First-principles data

Q: What does HSE06 give for Ti2HfC2 (P3m1)?
A: The N(E) within ~0.2 eV of EF is 0.224 states/eV per atom.

Q: What does r2SCAN-L give for NiOs2W (P4/mmm) (with the lattice vectors of WFe2Ni)?
A: The N(E) within ~0.2 eV of EF is 0.401 states/eV per atom, the average vF is 6.608 10⁵ m/s and the maximum local spin moment is 0.000 Bohr magnetons.

Task: estimate the r2SCAN+D3(BJ) result for 3R-tantalum disulphide (+1% equibiaxial strain in (0001), other strain components zero).
Answer: N(E) within ~0.2 eV of EF 0.774 states/eV per atom, average vF 2.594 10⁵ m/s, energy difference ΔE with respect to the unstrained lattice 3.271 meV per atom and half-trace of the in-plane stress tensor (compression negative) 2.716 GPa

Task: estimate the TPSS result for AlAuV4B2 (P-6m2).
Answer: N(E) within ~0.2 eV of EF 0.470 states/eV per atom

Task: estimate the PBEsol result for Pb4Ni3Pt2 (P3m1).
Answer: N(E) within ~0.2 eV of EF 0.529 states/eV per atom

Task: estimate the HSE06 result for CoRuSc4 (I422) (external pressure of 6 GPa).
Answer: N(E) within ~0.2 eV of EF 0.653 states/eV per atom

Q: What does r2SCAN+rVV10 give for IrCa6O (P-31m) (remark: doubtful: the average over energy may be far from the value at the Fermi level itself, and can even change the other way)?
A: The N(E) within ~0.2 eV of EF is 0.602 states/eV per atom.

Task: estimate the PBEsol result for MgSc3S (Cmcm).
Answer: N(E) within ~0.2 eV of EF 0.869 states/eV per atom

Q: What does LDA (VWN) give for TiRuRhAl (F-43m)?
A: The N(E) within ~0.2 eV of EF is 0.075 states/eV per atom.

Task: estimate the HSE06 result for Zr2Si2CGe3 (Cmm2).
Answer: N(E) within ~0.2 eV of EF 0.244 states/eV per atom

Q: What does AM05 give for ZnAg3 (Fm-3m) (with the lattice vectors of Li3Zn)?
A: The N(E) within ~0.2 eV of EF is 0.274 states/eV per atom and the average vF is 13.60 10⁵ m/s.

Q: What does MS-PBEl give for Mo7Ta (P4/mmm) (uniaxial strain ∥ [110]: -2.4%) (remark: doubtful)?
A: The N(E) within ~0.2 eV of EF is 0.476 states/eV per atom.

Q: What does r2SCAN give for Ni2B (I4/mcm) (+6.75% shear strain between [001] and [100])?
A: The N(E) within ~0.2 eV of EF is 0.580 states/eV per atom, the energy difference ΔE with respect to the unstrained lattice is 12.10 meV per atom and the shear stress σs is 6.818 GPa.

Task: estimate the v2-sregTM result for SnCu2Te3 (Imm2) (external pressure of 1 GPa).
Answer: N(E) within ~0.2 eV of EF 0.096 states/eV per atom

Task: estimate the HSE06 result for TaSc2C2 (C2/c) (-3% equibiaxial strain in (001)).
Answer: N(E) within ~0.2 eV of EF 0.244 states/eV per atom, energy difference ΔE with respect to the unstrained lattice 30.55 meV per atom and half-trace of the in-plane stress tensor (compression negative) -11.91 GPa

Task: estimate the revTPSS result for Co2TiB4 (Immm).
Answer: N(E) within ~0.2 eV of EF 0.408 states/eV per atom